Crystal  Space group  System  Method  Remark  Result
clean NiSi(010) (Pnma setting, b the shortest axis)  -  tricarbonyl(trimethylenemethane)ruthenium adsorbed on a full inhibitor layer of aniline (bound by aniline → C6H6N* + H*; 2.7 per nm²), less one molecule per cell,, 1.13 nm² cell  rev-vdW-DF2//r²SCAN+rVV10  not checked against measurements; the slab has a lower form  energy of molecular adsorption, with negative values meaning bound -0.78 eV
a-Si$_{3}$N$_{4}$ with 4.3 NH$_{2}$/nm² and 4.3 NH/nm²  -  reaction AsH3 → AsH2* + H* (with the H going to the surface's N, opening one of the surface's Si-N bonds), 1.16 nm² cell  r²SCAN+rVV10  this method missed its lab check on barriers; its edge-sharing tetrahedra may be unusually reactive; one patch of a glass that a learned potential made; the slab has a lower form  reaction barrier from the adsorbed state 1.08 eV; apparent barrier (transition state vs. separated reactants) 0.69 eV
a free-standing (010) film of 5 cation layers cut from polar orthorhombic (Pca21) HfO2  -  polar axis c, bare  r²SCAN+rVV10  not checked against measurements; it may have no barrier to the lower form; only metastable; the k-mesh can miss a band edge  electron affinity E$_{ea}$ of the termination with the higher vacuum energy, using the bulk conduction band edge 2.83 eV; electron affinity from the bulk CBM at the surface with the lower vacuum level 2.76 eV
monoclinic P$_{2}$W  -  r2SCAN structure, axes b < c < a  r²SCAN with spin–orbit coupling  -  mean Fermi velocity v$_{F}$ 4.43 ×10⁵ m/s
I$_{5}$Ta  Pnma, orthorhombic  -  RPBE//rev-vdW-DF2  not checked against measurements  harmonic-phonon reaction free energy for formation from solid Ta and I2 gas (200 °C, 1 bar) -0.120 eV/atom; harmonic-phonon reaction free energy for formation from solid Ta and I2 gas (300 °C, 1 bar) -0.057 eV/atom; harmonic-phonon reaction free energy for formation from solid Ta and I2 gas (400 °C, 1 bar) 0.005 eV/atom
a-SiO$_{2}$ with a surface OH coverage of 4.1 per nm²  -  reaction [C6H4N3]* + HfCl4 → Cl* + [C6H4N3]HfCl3 at a full inhibitor layer of benzotriazole (bound by benzotriazole + OH* → C6H4N3* + H2O; 2.1 per nm²), less one molecule per cell,, 1.45 nm² cell, gas at 10 Pa  transition-state theory on rev-vdW-DF2//r²SCAN+rVV10  not checked against measurements; an unconfirmed saddle; one patch of a glass that a learned potential made; the reference layer relaxed to a lower form; the slab has a lower form; with estimated vibrations  log10 of the site-normalised net rate (s⁻¹) at 150 °C, parallel reactions not considered -7.2; log10 of the site-normalised net rate (s⁻¹) at 250 °C, parallel reactions not considered -5.3; log10 of the site-normalised net rate (s⁻¹) at 350 °C, parallel reactions not considered -4.5
an O vacancy holding one H in amorphous InGaZnO4 (cooled at 270 K/ps)  -  mean over 4 sites with 2 In + 2 Zn around the site  DFT-HSE06  a learned potential made the glass; not checked against measurements; in r2SCAN it would probably ionise first at some sites  lowest single-hop barrier from metal-bound H to hydroxyl, charge state +1 1.53 eV; smallest activation energy for an elementary H jump between metal cations, charge state +1 1.98 eV
gas-phase reaction GaBr3(thf) → GaBr3 + THF  -  thf: tetrahydrofuran  a collision-limit estimate on ωB97M(2)//PBE0-D3(BJ)  not checked against measurements  log10 of the upper-bound first-order rate constant (s⁻¹) in the high-pressure limit at 200 °C 6.0; log10 of the upper-bound first-order rate constant (s⁻¹) in the high-pressure limit at 300 °C 8.2; log10 of the upper-bound first-order rate constant (s⁻¹) in the high-pressure limit at 400 °C 9.7
beta-Ga2O3  C2/m  Ge on Ga's site next to a vacancy of Ga, charge 0, spin 1, on the Ga site with 4 O at a mean 1.84 Å and the Ga site with 4 O at a mean 1.84 Å, about C2h symmetry, nucleus: Ga with 4 O at 1.83 to 1.88 Å, 3.25 Å from the atom with the most spin, mean of 4 alike  PBEsol on HSE06 geometries  -  nuclear quadrupole coupling constant (NQCC) of gallium-69 14.6 MHz; net spin within the atom's Voronoi cell -0.001 electrons
reaction MoCp(CO)2(NO)* + O* → Mo(CO)2(NO)* + cyclo[CH(O)CHCHCHCH]* on Mo(110)  -  -  optB88-vdW//rev-vdW-DF2  this method puts whole depositions too far uphill  surface reaction energy ΔE, each adsorbate in its own cell 1.96 eV
dissociation of adsorbed SiF$_{2}$CH$_{3}$ into SiFCH$_{3}$* and F* on Si-terminated NbSi$_{2}$(10-12)  -  -  rev-vdW-DF2  not checked against measurements  surface reaction energy ΔE, each adsorbate in its own cell 0.20 eV
aqueous [Ni(C2F3O2)(H2O)5]⁺  -  octahedral, triplet, ligand bound by 1 carboxyl O; ligand, in any protonation state: trifluoroacetate  B3LYP-D4/C-PCM with no outer waters  -  O–H bond length for the most positively charged H 0.972 Å; zero-point vibrational energy (ZPVE) 399.0 kJ mol⁻¹; co-ordination number of the nickel centre 6
an O vacancy with added H near the interface of amorphous HfO2 on amorphous InGa3Zn2O8  -  1.4 Å into the amorphous InGa3Zn2O8 from interface 1  DFT-HSE06  one site in one model; shallow levels aren't counted; the passivant doesn't stay bonded at the defect; includes a wider rearrangement of the stack; its depth differs with its charge  lowest-formation-energy charge state across the whole amorphous InGa$_{3}$Zn$_{2}$O$_{8}$ band gap 3 e
protonolysis reaction IrF$_{6}$(g) + HCl(g) → IrClF$_{5}$(g) + HF(g)  -  -  PBE0-D3(BJ)//ωB97X-D3(BJ)  the same calculation in ωB97M-V missed its lab check on activation energies; one step's saddle wasn't found in DFT; strong spin-orbit coupling is left out  transition-state enthalpy at 298 K (relative to the separated reactants, quartet path, step 2 of 2) 129.6 kJ/mol
gaseous Rh(allyl)(cod)  -  cod: 1,5-cyclooctadiene  PBE0-D3(BJ)  -  shortest Rh-C bond length (center to ligand) 2.136 Å; maximum centre–ligand Rh–C bond distance 2.163 Å; IAO charge on the central Rh 0.53 e; q$_{Bader}$(Rh), central atom 0.40 e
the gas-phase dissociative electron attachment e⁻ + AlBr2 → AlBr⁻ + Br  -  -  CCSD(T)//ωB97X-D3(BJ)  not checked against measurements  reaction threshold energy from thermochemistry at 0 K 2.02 eV
initially bare Cu(110), after adsorbing 2.8 Br per nm²  -  reaction 1/2 Br2(g) → Br(surface), 0.72 nm² cell  r²SCAN+rVV10  this method missed its lab check  mean reaction energy between zero coverage and this coverage -2.38 eV; average ΔE of reaction over the coverage range from 1.4 per nm² to the present coverage -2.41 eV
fluorinated wurtzite ZnO(0001), with 5.6 bridging F per nm², after replacing 2.8 O per nm² by 2 F each  -  1.08 nm² cell  r²SCAN+rVV10  a rebuilt layer, which a real surface needn't reach; from a provisional projection; the polar slab has an unscreened field  average ICOHP per intact back bond to F or O prior to modification, for surface Zn subsequently coordinated by 1 added F -1.85 eV; average ICOHP of intact back bonds to F and O after modification, for surface Zn bonded to 1 added F -1.85 eV
interstitial O in amorphous In-Ga-Zn oxide (In:Ga:Zn = 4:1:1)  -  at a site where it rests at charge 0 as a peroxide ion, with O bonded to In at 2.15 Å, In at 2.37 Å, and O bonded to In at 2.15 Å, In at 2.28 Å, In at 2.38 Å, Fermi level at the conduction band minimum, against ½O2  HISS  a learned potential made the glass; not checked against measurements, and a related check on crystals missed; one site in one model  ΔE$_{f}$ (charge 0) 0.75 eV; ΔE$_{f}$ (charge -2) -0.77 eV
amorphous 3:1:2 indium-gallium-zinc oxide  -  O atom (bonded to 2 In and 2 Zn at 2.04 to 2.19 Å), defect-free, quenched sample 6  DFT-r2SCAN  such values missed their lab check; a learned potential made the glass  ¹⁷O C_Q -3.92 MHz; EFG asymmetry parameter η 0.47
substitutional Hf on one Si site 1.5 Å below the Si-terminated IrSi(011) surface  -  axes b < a < c  r²SCAN+rVV10 on rescaled rev-vdW-DF2 geometries  the same calculation in rev-vdW-DF2 missed its lab check on pure metals; a whole plane shifted sideways, so it may depend on the slab's size; reference state: a whole plane shifted sideways, so it may depend on the slab's size  segregation energy ΔE$_{seg}$ referenced to a like site 4.5 Å beneath the surface (negative values favour this site) 0.19 eV
F interstitial in amorphous In-Zn-O (In:Zn = 1:5)  -  Fermi level at the conduction band minimum, against ½F2  HISS  a learned potential made the glass; not checked against measurements  formation energy standard deviation among defect sites, charge -1 0.44 eV
a bilayer of α-In2Se3-type In2S3 (fourfold side up) on α-In2Se3-type In2S3 (fourfold side down) midway between AbBcA BcAaB and AbBcA CaBbC stacking  -  sites lettered from the bottom, anions in capitals  rev-vdW-DF2  not checked against measurements; sensitive to the choice of valence shells  energy relative to AbBcA BcAaB stacking 26.25 meV per unit cell; interlayer gap Δz between the interfacial atomic planes 3.041 Å
amorphous 1:3:2 indium-gallium-zinc oxide  -  Zn atom (bonded to 4 O; to 5 O without the defect; 2.32 Å from the defect) at an O vacancy holding two H (charge 0; as two H on metals; the missing O was bonded to 1 In, 1 Ga and 2 Zn; nearest metals Zn at 1.7 Å, Ga at 1.9 Å, Zn at 2.3 Å, In at 2.4 Å and Zn at 3.5 Å)  LAK on r²SCAN geometries  such values missed their lab check; a learned potential made the glass  C_Q(⁶⁷Zn) 28.1 MHz